DFT results

crystal; space group; functional; result
Cd2ZnS2Te; I-4m2; SevenNet-l3i5 (machine-learned potential); "VRH shear modulus G 15.38 GPa; VRH-averaged elastic modulus E 41.90 GPa; C11 73.17 GPa; C12 31.59 GPa; C13 44.62 GPa; C33 67.40 GPa"
Cu3In2AlO6; No. 12; PET-OMat-S (machine-learned potential); "VRH shear modulus G 54.09 GPa; VRH-averaged elastic modulus E 143.2 GPa; ν_VRH 0.324; longitudinal wave velocity of the polycrystalline aggregate 5.938 km/s; polycrystalline shear wave velocity 3.031 km/s; Debye temperature from elastic constants 432.6 K"
half-Heusler HfPtPb; F-43m; PET-OMat-S (machine-learned potential); "VRH shear modulus G 54.99 GPa; VRH-averaged elastic modulus E 143.7 GPa; C11 186.2 GPa; C12 92.05 GPa; C44 61.03 GPa; ν_VRH 0.306"
Lu4C2SbAs; No. 187; PET-OMat-S (machine-learned potential); "VRH shear modulus G 51.51 GPa; VRH-averaged elastic modulus E 130.0 GPa; C11 151.0 GPa; C12 62.36 GPa; C13 54.33 GPa; C33 174.2 GPa"
Mo4PdSi5; No. 123; PET-MAD-S 1.6 (machine-learned potential); "VRH shear modulus G 65.36 GPa; VRH-averaged elastic modulus E 176.2 GPa; C11 242.6 GPa; C12 150.8 GPa; C13 175.0 GPa; C33 259.3 GPa"
ordered Sr0.5Ca0.5TiN2; No. 99; PET-OMAD-S (machine-learned potential); "VRH shear modulus G 55.85 GPa; VRH-averaged elastic modulus E 147.0 GPa; C11 188.6 GPa; C12 150.7 GPa; C13 80.34 GPa; C33 206.6 GPa"
Ba2CaRuS6; I4/m; SevenNet-l3i5 (machine-learned potential); "VRH shear modulus G 17.18 GPa; VRH-averaged elastic modulus E 46.47 GPa; C11 89.29 GPa; C12 64.43 GPa; C13 23.53 GPa; C33 81.67 GPa"
YInN2; No. 31; DFT-PBEsol; "VRH shear modulus G 34.88 GPa; VRH-averaged elastic modulus E 95.69 GPa; ν_VRH 0.371; longitudinal wave velocity of the polycrystalline aggregate 5.420 km/s; polycrystalline shear wave velocity 2.451 km/s"